First-principles data

Crystal, System, Theory, Remark, Result
a-InGaZnO₄ obtained at a quenching rate of 270 K ps⁻¹, "In atom (bonded to 5 O; 3.55 Å from the defect) at an O vacancy (charge 0; the missing O was bonded to 2 In and 1 Ga; nearest metals Ga at 1.6 Å, In at 1.7 Å, In at 2.5 Å, In at 3.5 Å and In at 3.5 Å)", r2SCAN, "such values missed their lab check, which had only other elements; a learned potential made the glass", quadrupole coupling C_Q of ¹¹⁵In 171 MHz; field-gradient asymmetry η 0.88
amorphous In-Ga oxide (In:Ga = 2:1), "O atom (neighbours Ga at 1.86 Å (which has 4 O), Ga at 1.92 Å (4 O), Ga at 1.95 Å (5 O)), defect-free, quenched sample 1", HSE06 ΔSCF on r2SCAN geometries, not checked against measurements; a learned potential made the glass, core-level O 1s binding-energy shift (relative to its element's mean in the defect-free film) 0.88 eV